Computed values

CaMgIn4S8 in R3m; HSE06; electronic dielectric constant 5.78; n 2.40; n_max − n_min 0.062; normal-incidence reflectance below the band gap 0.170; αel 48.5 Å³ per formula unit
MgHfN2 in Pnma; r2SCAN; electronic dielectric constant 5.81; ionic part of the relative permittivity 13.3; n 2.41; n_max − n_min 0.227; normal-incidence reflectance below the band gap 0.171; αel 7.64 Å³ per formula unit
MgInMoF6 in P-31c; HSE06; electronic dielectric constant 2.46; n 1.57; n_max − n_min 0.004; normal-incidence reflectance below the band gap 0.049; αel 11.9 Å³ per formula unit
CsSn2(AsO4)3 in R-3c; r2SCAN (remark: has imaginary modes); electronic dielectric constant 3.06; n 1.75; n_max − n_min 0.041; normal-incidence reflectance below the band gap 0.074; αel 27.1 Å³ per formula unit; largest ωLO among the polar modes 1002 cm⁻¹
Ba4In2Te2Se5 in P4/mbm; r2SCAN and r2SCAN+rVV10; electronic dielectric constant 6.29; ionic part of the relative permittivity 7.22; n 2.51; n_max − n_min 0.150; normal-incidence reflectance below the band gap 0.185; αel 63.9 Å³ per formula unit
Sr4OI6 in P63mc; r2SCAN and r2SCAN+rVV10; electronic dielectric constant 3.92; ionic part of the relative permittivity 5.12; n 1.98; n_max − n_min 0.001; normal-incidence reflectance below the band gap 0.108; αel 45.0 Å³ per formula unit
Ba2MgC6O6N6 in R-3; HSE06; electronic dielectric constant 3.21; n 1.79; n_max − n_min 0.297; normal-incidence reflectance below the band gap 0.081; αel 24.2 Å³ per formula unit
LiCaUF8 in I-4; HSE06; electronic dielectric constant 2.31; n 1.52; n_max − n_min 0.032; normal-incidence reflectance below the band gap 0.043; αel 10.8 Å³ per formula unit
Ba2CaSi2O6 in R-3m; r2SCAN (remark: has imaginary modes); electronic dielectric constant 3.24; n 1.80; n_max − n_min 0.006; normal-incidence reflectance below the band gap 0.082; αel 18.5 Å³ per formula unit; largest ωLO among the polar modes 989 cm⁻¹
Mg2GaSbO6 in R3; r2SCAN; electronic dielectric constant 3.67; ionic part of the relative permittivity 7.71; n 1.92; n_max − n_min 0.004; normal-incidence reflectance below the band gap 0.099; αel 11.7 Å³ per formula unit
LiB13C2 in Imma; HSE06; electronic dielectric constant 6.39; n 2.53; n_max − n_min 0.095; normal-incidence reflectance below the band gap 0.187; αel 18.8 Å³ per formula unit
BiSb3Se6 in P21/m; HSE06; electronic dielectric constant 14.6; n 3.83; n_max − n_min 0.787; normal-incidence reflectance below the band gap 0.343; αel 55.6 Å³ per formula unit
Han purple (BaCuSi2O6) in I4/mmm; HSE06; electronic dielectric constant 2.85; n 1.69; n_max − n_min 0.086; normal-incidence reflectance below the band gap 0.066; αel 12.7 Å³ per formula unit
Sr4Ti3IrO12 in P4/m; r2SCAN+U and HSE06; electronic dielectric constant 5.81; ionic part of the relative permittivity 73.8; n 2.41; n_max − n_min 0.120; normal-incidence reflectance below the band gap 0.171; αel 35.3 Å³ per formula unit
In3AsP2 in Cc; r2SCAN and r2SCAN+rVV10; electronic dielectric constant 10.5; ionic part of the relative permittivity 2.91; n 3.24; n_max − n_min 0.003; normal-incidence reflectance below the band gap 0.279; αel 28.7 Å³ per formula unit
YTiTaO6 in P-31c; HSE06; electronic dielectric constant 4.29; n 2.07; n_max − n_min 0.240; normal-incidence reflectance below the band gap 0.122; αel 14.0 Å³ per formula unit